DFT results

1. ZrAl (Cmcm, #63), Zr lattice sites left vacant at random, 12% of Zr sites, equivalent to 6.2 per 100 total lattice sites: PBEsol (remark: many defects may have changed form on relaxing) shortest distance from Zr to the nearest Zr 2.94 Å, shortest distance from Zr to the nearest Al 2.74 Å, shortest distance from Al to the nearest Al 2.51 Å
2. Al3Zr (zirconium trialuminide) (I4/mmm, #139), chemical (antisite) disorder, D0_23 structure, long-range order parameter S = 0.00 (1 = ordered, 0 = random): PBEsol (remark: the lattice partly rebuilt itself on relaxing; a cell changed shape, which a film might not allow) shortest distance from Zr to the nearest Zr 2.75 Å, shortest distance from Zr to the nearest Al 2.70 Å, shortest distance from Al to the nearest Al 2.47 Å
3. ZrN (zirconium mononitride) (Fm-3m, #225), Zr lattice sites left vacant at random, 6% of Zr sites, equivalent to 2.9 per 100 total lattice sites: PBEsol shortest distance from Zr to the nearest Zr 3.05 Å, shortest distance from Zr to the nearest N 2.13 Å, shortest distance from N to the nearest N 3.01 Å